Sr$_{2}$IrO$_{3}$(100) surface (space group No. 71), film 5.5 angstroms in thickness
functional: r2SCAN+D3(BJ)
density of states within about 0.2 eV of the Fermi level: 0.568 states/eV per atom

TaNb$_{2}$Ru$_{5}$ (space group No. 55), tungsten replacing tantalum ($\mathrm{W_{Ta}}$), 1-in-4 replacement
functional: GGA-PBEsol
density of states within about 0.4 eV of the Fermi level: 0.591 states/eV per atom

HfZrSbAs(11$\bar{2}$0) surface (space group No. 187), film 3.9 angstroms in thickness
functional: HSE
work function: 4.57 eV

PtTe5 (space group Cmmm), (100) surface, 4.1 Å film
functional: PET-MAD-S 1.6 (machine-learned potential)
surface energy: 0.36 J/m2

Ta$_{4}$Ga$_{2}$N(100) surface (space group No. 55), film 7.2 angstroms in thickness
functional: GGA-PBEsol
density of states within about 0.2 eV of the Fermi level: 0.763 states/eV per atom

Cd$_{3}$ZnTe$_{4}$ (space group No. 8)
functional: GGA-PBEsol
hole mass (harmonic mean over directions): 0.178 m_e

Pt$_{3}$Ni$_{2}$Au(110) surface (space group No. 123), film 7.7 angstroms in thickness
functional: GGA-PBEsol
mean distance to the nearest neighbour: 2.580 Å
distance between the film's outermost nuclei: 6.157 Å
shortest distance between two atoms: 2.512 Å

In$_{4}$AlAsSb$_{4}$ (space group No. 1), lead replacing indium ($\mathrm{Pb_{In}}$) (site 4 of 4), 1-in-12 replacement
functional: GGA-PBEsol
remark: doubtful
substitution energy: 0.86 eV